DFT results

A Br-for-Ge substitution (Br_Ge) in MgAgAs-type TiPtGe (sublattice concentration 1/8) was studied in optB86b-vdW (remark: doubtful: the moment doesn't fit the electron count, so bands are partly filled on this k-mesh), where its calculated gap between filled and empty levels equals 0.000 eV.